First-principles data

We ran PBEsol+SOC on Co₃Sn₄ (R3̄m) and found that its net moment is 0.2 μB per atom.